Calculated properties

rhombohedral Sc8As3SeS4 (R-3m, rhombohedral), I incorporated on the S sublattice (IS) (site 1 of 2), on 1 of 8 sublattice sites; hybrid DFT (HSE06); density of states within about 0.4 eV of the Fermi energy: 0.371 states/eV per atom
orthorhombic Zr2TiIr2In3 (Amm2, orthorhombic), Nb incorporated on the Zr sublattice (NbZr), on 1 of 6 sublattice sites; r²SCAN+D3(BJ); density of states within about 0.4 eV of the Fermi energy: 0.444 states/eV per atom
orthorhombic TaMoS4 (Pmma, orthorhombic); HSE06+D3(BJ); density of states within about 0.4 eV of the Fermi energy: 0.303 states/eV per atom; G_H: 45.32 GPa; Young's modulus (Voigt–Reuss–Hill average): 111.8 GPa; isotropic Poisson ratio (VRH): 0.234
Sc4Zn (I4/mmm), Li substituting for Zn, 1 in 5; hybrid DFT (HSE06); density of states within about 0.4 eV of the Fermi energy: 1.028 states/eV per atom
orthorhombic Cs2TaBr3ClI2 (Fmm2, orthorhombic); r²SCAN+SOC (remark: doubtful: a missing or small moment may come from starting with too little spin, or none); density of states within about 0.4 eV of the Fermi energy: 0.627 states/eV per atom
orthorhombic RuCuO4 (Pnc2, orthorhombic), neutral O vacancy defect (VO) (next to 2 Cu and 1 Ru), 24-atom supercell; AM05; density of states within about 0.4 eV of the Fermi energy: 0.624 states/eV per atom
monoclinic Ti6C5O (C2/m, monoclinic); hybrid DFT (HSE06); density of states within about 0.4 eV of the Fermi energy: 0.207 states/eV per atom
tetragonal NbW6Mo (P4/mmm, tetragonal), neutral Mo vacancy defect (VMo), 32-atom supercell; hybrid DFT (HSE06); density of states within about 0.4 eV of the Fermi energy: 0.406 states/eV per atom
tetragonal YNiB4 (I4/mmm, tetragonal), neutral Y vacancy defect (VY) (site 2 of 2), 24-atom supercell; hybrid DFT (HSE06); density of states within about 0.4 eV of the Fermi energy: 0.174 states/eV per atom
Sr6Zn5Al (P2/m), Pb substituting for Al, 1 in 4; DFT (r2SCAN); density of states within about 0.4 eV of the Fermi energy: 0.647 states/eV per atom
monoclinic Ca2Zn3Al (Cm, monoclinic), Ag incorporated on the Zn sublattice (AgZn) (site 1 of 3), with 8.33% silver; DFT-PBEsol; density of states within about 0.4 eV of the Fermi energy: 0.497 states/eV per atom
orthorhombic Ba2PdO3 (Immm, orthorhombic); vdW-DF-cx; density of states within about 0.4 eV of the Fermi energy: 0.242 states/eV per atom